{"compound": "orthorhombic BaCo2CN", "space_group": "Fmmm, no. 69", "method": "PBEsol", "DOS within ~0.2 eV of E_F [states/eV per atom]": 0.547}